tetragonal silver zinc iodide Ag2ZnI4 (I-4) | PBE | formation energy: -0.42 eV per atom
rhombohedral manganese rhodium arsenide Mn3Rh4As (R-3m) | r2SCAN | density: 9.68 g/cm³ | energy above competing phases: -5 meV/atom | cohesive energy: 4.79 eV/atom | states at Fermi level: 0.19 per eV per atom
rhombohedral K(NH3)BH4 (R3m) | PBE | magnetic moment: 0.00 μB per atom
monoclinic scandium hafnium titanium nitride ScHf2TiN5 (Cm) | r2SCAN | density: 7.86 g/cm³ | energy above competing phases: 32 meV/atom | cohesive energy: 6.93 eV/atom